Calculated properties

the reaction Ir(CH2CHCHCH2)Cp(g) + 2 HCHO(g) → Ir(s) + 9/2 C2H2(g) + 2 CO(g) + 3 H2(g) was studied in ωB97M-V with measured sublimation enthalpies (remark: this method missed its lab check), where its reaction enthalpy ΔH at T = 298 K equals 8.30 eV.

Randomly placed Ru vacancies in RuAl (Pm-3m) (2.8 per 100 lattice sites, or 6% of the Ru sites) was studied in GGA-PBEsol, where its minimum Ru–Ru nearest-neighbor distance equals 2.92 Å, its minimum Ru–Al nearest-neighbor distance equals 2.54 Å and its minimum Al–Al nearest-neighbor distance equals 2.87 Å.